Simulation summary

* Ba2Ta2O7 in Cmcm: DFT (r2SCAN) electronic permittivity 4.32, lowest optical vibration at Γ 20 cm⁻¹, highest vibration at Γ, with the longitudinal shift 869 cm⁻¹, mean frequency of the polar vibrations 24 cm⁻¹